Crystal, Case, Theory, ⁶⁹Ga nuclear quadrupole coupling eQV_zz/h [MHz], Asymmetry parameter η, Voronoi spin population of the atom [electrons], s-projected spin magnetization within the atom's PAW sphere [electrons], PAW-sphere p spin population of the atom [electrons], d-orbital spin population in the atom's PAW sphere [electrons]
wurtzite GaN, "Be_Ga–Mg_Ga pair, charge -1, spin 1/2, about C1 symmetry, nucleus: Ga with 4 N at 1.94 to 1.96 Å, 1.96 Å from the atom with the most spin", HSE06, 7.22, 0.78, -0.006, -0.006, -0.011, 0.009